DFT results

Formula  Space group  Case  Theory  Remark  ΔEf [eV]
Ga2AlAs3  R3  neutral Vac_{As} center (site 2 of 4), pure-element reservoirs, 48-atom supercell  r²SCAN+rVV10  doubtful: it includes the strain energy of another functional's geometry  4.15
Zr5TaC2N4  P-6m2  neutral Vac_{Ta} center, pure-element reservoirs, 48-atom supercell  PET-OMAD-S (machine-learned potential)  -  4.34
SrIn5  F-43m  neutral Vac_{Sr} center, In-rich environment, 24 atoms per supercell  HSE06  doubtful: it includes the strain energy of another functional's geometry  1.07
ordered TiTa0.25Nb0.75C2  C2/m  neutral Vac_{Nb} center (site 1 of 2), pure-element reservoirs, 48-atom supercell  MACE-MPA-0 (machine-learned potential)  -  5.89
Na4TiO4  P-1  neutral Vac_{O} center (site 3 of 4), pure-element reservoirs, 36-atom supercell  SevenNet-0 (machine-learned potential)  -  5.69
Zn2Si3O8  C2/m  neutral Vac_{O} center (next to 3 Si and 1 Zn), pure-element reservoirs, 39-atom supercell  PBEsol  -  5.93
Ga6AlN3P4  R3m  neutral Vac_{N} center (site 2 of 3), pure-element reservoirs, 56-atom supercell  PBEsol+D3(BJ)  doubtful: it includes the strain energy of another functional's geometry  2.58
Pt4NiCuAl9  Cm  neutral Vac_{Al} center (site 1 of 9), pure-element reservoirs, 45-atom supercell  HSE06  doubtful: it includes the strain energy of another functional's geometry  1.52
MgTiGa2  P4/mmm  neutral Ti-on-Ga antisite, 32-atom cell, from the pure elements  rev-vdW-DF2  doubtful: it includes the strain energy of another functional's geometry  0.86
Cd3Hg3Se2Te4  P1  neutral Vac_{Cd} center (site 2 of 3), pure-element reservoirs, 24-atom supercell  HSE06  doubtful: it includes the strain energy of another functional's geometry  2.55
Ca2Pt3NiGe4  P-4m2  neutral Pt vacancy (4-fold site), 30-atom cell, from the pure elements  SevenNet-0 (machine-learned potential)  -  1.25
ordered InP0.75Sb0.25  P1  neutral Sb_{P} center (site 1 of 3), pure-element reservoirs, 32-atom supercell  r²SCAN+rVV10  doubtful: it includes the strain energy of another functional's geometry  0.27
Ti3AgCu4  Pmm2  neutral Cu_{Ag} center, pure-element reservoirs, 32-atom supercell  r2SCAN  -  -0.35
Sn3GeO5  P21  neutral Vac_{O} center (site 4 of 5), pure-element reservoirs, 36-atom supercell  vdW-DF2  doubtful: it includes the strain energy of another functional's geometry  3.15
ScPtAg  P4/nmm  neutral Vac_{Sc} center, pure-element reservoirs, 24-atom supercell  HSE06  doubtful: it includes the strain energy of another functional's geometry  4.12
ordered Cd0.4Zn0.6S0.4Te0.6  R3m  neutral Zn_{i} center, pure-element reservoirs, 30-atom supercell  r²SCAN+rVV10+SOC  doubtful: it includes the strain energy of another functional's geometry  0.91
VMo7  R-3m  neutral vanadium-on-molybdenum antisite (site 2 of 3), V-rich environment, 32 atoms per supercell  MACE-MPA-0 (machine-learned potential)  -  -0.37
ordered Hg0.4Zn0.6S0.6Se0.4  R3m  neutral Zn_{i} center, pure-element reservoirs, 40-atom supercell  SevenNet-0 (machine-learned potential)  -  1.15
Zr2PtSi2  Immm  neutral Pt_{Si} center, pure-element reservoirs, 35-atom supercell  r²SCAN+SOC  doubtful: it includes the strain energy of another functional's geometry  0.43
ordered Sr0.5Ca0.5HfO3  Imm2  neutral H_{i} center, pure-element reservoirs, 30-atom supercell  PBEsol  -  2.62
NbTi3O8  Cm  neutral Vac_{Ti} center (site 1 of 3), pure-element reservoirs, 36-atom supercell  r2SCAN  -  7.06
CdPbAs2  I-42d  neutral As_{Cd} center, pure-element reservoirs, 32-atom supercell  MACE-MPA-0 (machine-learned potential)  -  0.67
ScZr4  C2/m  neutral Zr_{i} center, Sc-rich environment, 30 atoms per supercell  PBEsol  -  2.66
Hf2TiSe3Te3  P3m1  neutral Vac_{Te} center (site 1 of 3), pure-element reservoirs, 36-atom supercell  rVV10  -  2.88